Calculated properties

We ran r²SCAN on an O atom (bonded to 2 Ga and 1 Zn; 3.43 Å from the defect) at an O vacancy (charge 0; the missing O was bonded to 2 In, 1 Ga and 1 Zn; nearest metals Ga at 2.0 Å, Zn at 2.5 Å, In at 2.6 Å, In at 2.9 Å and Zn at 3.3 Å) in a-InGaZnO4 (low density, 4.75 g/cc) (remark: such values missed their lab check; a learned potential made the glass) and found that its nuclear quadrupole coupling constant C_Q of ¹⁷O is 4.35 MHz and its asymmetry η_Q of the quadrupole coupling tensor is 0.18.